{"formula": "orthorhombic Ta₆CAs₅", "sg": "Amm2, No. 38", "xc": "PET-MAD-S 1.6 (machine-learned potential)", "E_f [eV per atom]": -0.05}
{"formula": "Li2InGaSe2Te2", "sg": "Aem2", "xc": "PET-OMAD-S+D3(BJ) (machine-learned potential)", "atomic volume [A^3/atom]": 26.1}
{"formula": "rhombohedral InAl₆As₃Sb₄", "sg": "R3m, No. 160", "xc": "MACE-MPA-0 (machine-learned potential)", "K0 [GPa]": 55}
{"formula": "Y2GaInN4", "sg": "Cmmm", "case": "on the lattice of Y2ScInN4", "xc": "HSE06", "average nearest-neighbor distance [Å]": 2.237, "average distance from the Ga site to its 6 nearest neighbors [Å]": 2.309}
{"formula": "Ta3NbC4", "sg": "Fmm2", "case": "on the lattice of NbW3C4", "xc": "HSE06", "density of states within about 0.2 eV of the Fermi energy [states/eV per atom]": 0.569}
{"formula": "orthorhombic Sr₃NiN₃", "sg": "Cmcm, No. 63", "xc": "PBEsol+DMFT", "highest long-lived on-site d-electron moment in the paramagnetic (PM) phase [μB]": 0.265, "largest instantaneous d-shell magnetic moment [μB]": 1.031, "quasiparticle mass enhancement": 1.348}
{"formula": "orthorhombic Ag₅In₂", "sg": "Cccm, No. 66", "xc": "LDA", "remark": "doubtful: it includes the strain energy of another functional's geometry", "E_f [eV per atom]": -0.02}
{"formula": "orthorhombic Ag₂CdSiSe₂Te₂", "sg": "Fmm2, No. 42", "xc": "HSE06", "atomic volume [A^3/atom]": 28.7}
{"formula": "Pt6GaSn", "sg": "Fm-3m", "case": "at 3 GPa", "xc": "MS2", "calculated band gap [eV]": 0.00}
{"formula": "cubic PtTi₇", "sg": "Fm3̄m, No. 225", "xc": "vdW-DF2", "remark": "doubtful: it includes the strain energy of another functional's geometry", "E_f [eV per atom]": -0.15}
{"formula": "trigonal Cs₂NaVI₆", "sg": "P3̄m1, No. 164", "case": "[11̄00], [0001] shear strain component = +4.5%", "xc": "PBEsol", "degree of spin polarisation around EF [%]": 100, "maximum local spin moment [μB]": 1.930, "strain-induced change in total energy [meV/atom]": 0.444, "stress in shear [GPa]": 0.078}
{"formula": "tetragonal TaV₇", "sg": "I4/mmm, No. 139", "xc": "PET-MAD-S 1.6 (machine-learned potential)", "remark": "without LO-TO splitting", "maximum zone-center phonon frequency (no LO-TO splitting) [cm-1]": 241}
{"formula": "tetragonal SnCd₃Se₄", "sg": "I4/mmm, No. 139", "case": "constrained to the SnGe₃Se₄ lattice", "xc": "HSE06", "calculated band gap [eV]": 0.00}
{"formula": "monoclinic Mg₃Cd₂HgTe₆", "sg": "Cm, No. 8", "case": "[100] axis strained by +3%, remaining dimensions unchanged", "xc": "vdW-DF2", "calculated band gap [eV]": 0.72}
{"formula": "trigonal InGa₃As₃Sb", "sg": "P3m1, No. 156", "xc": "PBEsol", "atomic volume [A^3/atom]": 25.6}
{"formula": "tetragonal ScPb₂TaO₆", "sg": "P4/mmm, No. 123", "case": "pressurized to 4 GPa", "xc": "HSE06", "calculated minimum direct energy gap [eV]": 3.124}